Calculated properties

orthorhombic indium orthotantalate (space group No. 65), +1.5% shear strain between [010] and [100] by r2SCAN+D3(BJ)-ATM => lowest q = 0 optical phonon frequency ν_opt (minus sign if imaginary) 29.25 cm⁻¹, orientationally averaged electronic relative permittivity εr,∞ 4.587, long-wavelength refractive index n∞ averaged over polarisation directions 2.142